Calculated properties

Tl5Cu (No. 123), at the lattice parameters of CuIn5 by r2SCAN+SOC (remark: doubtful) -> density of states within about 0.2 eV of the Fermi level 0.412 states/eV per atom
WMo2Te6 (C2/m) by optB88-vdW (remark: doubtful: the average over energy may be far from the value at the Fermi level itself, and can even change the other way) -> density of states within about 0.2 eV of the Fermi level 0.548 states/eV per atom
RuIrScB2 (No. 119) by HSE06 hybrid DFT -> density of states within about 0.2 eV of the Fermi level 0.168 states/eV per atom, shear modulus (Hill average) 82.94 GPa, Young's modulus (Hill average) 204.8 GPa, elastic constant C11 361.0 GPa, elastic constant C12 136.3 GPa, elastic constant C13 93.39 GPa
ZrSeTe (No. 12) by rev-vdW-DF2 -> density of states within about 0.2 eV of the Fermi level 0.183 states/eV per atom
Sn3MgN (No. 221) by DFT (PBEsol) -> density of states within about 0.2 eV of the Fermi level 0.864 states/eV per atom, elastic constant C11 57.07 GPa, elastic constant C12 67.62 GPa, elastic constant C44 -2.86 GPa
NiAs-type SnPt (No. 194), +2.25% (11-20) biaxial strain by HSE06 hybrid DFT -> density of states within about 0.2 eV of the Fermi level 0.311 states/eV per atom, mean Fermi velocity 11.69 10⁵ m/s
CdO (Fm-3m), +1.6% biaxial strain in the (001) plane by r2SCAN meta-GGA -> density of states within about 0.2 eV of the Fermi level 0.057 states/eV per atom, energy relative to the unstrained cell 4.137 meV/atom, mean in-plane stress, positive in tension 3.186 GPa
PbFe5 (No. 65) by DFT (PBEsol) -> density of states within about 0.2 eV of the Fermi level 0.927 states/eV per atom, spin polarisation near the Fermi level -37.80 %, largest spin moment on one atom 2.515 μB